First-principles data

Formula; Space group; Case; Theory; Remark; Electron affinity [eV]
triclinic Cu5O13Sc5; #1; (211) face, top layer O, then O and 2 O, from the bulk band edges; r²SCAN; -; 5.4
orthorhombic BaS5Sn2; #56; (010) face, top layer S, then Sn, from the bulk band edges; HSE06; -; 4.2
tetragonal CdCu2GeS4; #121; (103) face, top layer S, then Ge, from the bulk band edges; HSE06; -; 4.3
rhombohedral In2O5Zn2; #160; (11-20) face, top layer In2O5Zn2, then In2O5Zn2, from the bulk band edges; HSE06; -; 4.3
tetragonal BeCdP4Si2; #82; (001) face, top layer a half-occupied layer of P, then CdSi, from the bulk band edges; HSE06; -; 4.1
tetragonal BaO3Pd2; #141; (101) face, top layer a half-occupied layer of Pd, then BaO, from the bulk band edges; r²SCAN; -; 2.0
tetragonal Ba2NbO6Tb; #87; (001) face, top layer TbNbO4, then O, from the bulk band edges; HSE06; 4f levels left out; 1.6
monoclinic CuFeLaMgO6; #7; (010) face, top layer O, then O and La, from the bulk band edges; r²SCAN; -; 5.2
Sr4RuO6; R-3c; (10-11) surface, ending in Sr over O, from the bulk band edges; HSE06; -; 1.7
orthorhombic Mg3MoN3; #63; (001) face, top layer Mg3MoN3, then Mg3MoN3, from the bulk band edges; r²SCAN; -; 3.4
α-F4Mn; -; (110) face, top layer 2 F, then a half-occupied layer of F, a half-occupied layer of F and 2 Mn, from the bulk band edges; r2SCAN+U; -; 8.7
hexagonal BO9Pr3W; #173; (11-20) face, top layer Pr, then Pr and 2 O, from the bulk band edges; r²SCAN; 4f levels left out; 1.5